Formula & Symmetry & Case & Functional & Remark & ΔE$_{sub}$ [eV] \\
\hline
In3PSb2 & P3m1 & Sn substituting for In (next to 4 Sb), 1 in 12 & PET-OMAD-S (machine-learned potential) & - & 0.2 \\
GaNO$_{4}$ & No. 82 & cadmium dopant on a gallium site (CdGa), 1 in 4 & PBE+D3(BJ) & doubtful: it includes the strain energy of another functional's geometry & 2.8 \\